First-principles data

amidinate ligand loss from Al(N(CH₃)₂)(Me-amd)* to give Al(N(CH₃)₂)* and Me-amd* on Al/Sc-terminated Al₃Sc(111), Me-amd: N,N'-dimethylacetamidinate; optB88-vdW//rev-vdW-DF2 (remark: this method puts whole depositions too far uphill); reaction energy (each species adsorbed separately): 0.51 eV
dissociation of adsorbed SiH₃SiHSiH₃ into adsorbed SiH₃SiH and SiH₃ on the Si-terminated NiSi₂(111) surface; r2SCAN+rVV10//rev-vdW-DF2 (remark: the same calculation in rev-vdW-DF2 missed its lab check); activation barrier from the adsorbed reactant: 0.56 eV
BN in F-43m, coherent twin boundary on (111), a rotation twin, under 3% tensile strain along the plane's normal, counting the work against that constant stress, repeated every 34 Å; r2SCAN meta-GGA (remark: not checked against measurements; a shift away from the gap comes only from the repetition); calculated band gap narrowing: -0.051 eV; valence band edge relative to the perfect crystal's: 0.013 eV; conduction band edge relative to the perfect crystal's: 0.063 eV
MFM capacitor at 0 V (ferroelectric: tetragonal P4mm BaTiO₃ (001), both electrodes: Cr (001)), 17 cation planes with TiO₂ outermost, Cr in the bcc structure strained to the film's in-plane cell, sharp-interface monodomain model; PBEsol with a finer k-mesh on r2SCAN+rVV10 geometries (remark: the same calculation in r2SCAN+rVV10 missed its lab check; sensitive to spin; carriers spilled into the film in r2SCAN+rVV10, so barriers and fields reflect a pinned band edge, not the interface; includes any change in the interface's bonding); change in the electron barrier on polarization switching (pointing away from the electrode minus toward it): 0.52 eV